HSE06, as a correction to r²SCAN+rVV10 predicts that the (001) surface plane of Cu2BeSnS4 (I-42m) has a HSE06 ionisation potential (IP) of 5.22 eV and a depth of the HSE06 conduction band edge below the vacuum level at the most stable surface of 4.05 eV.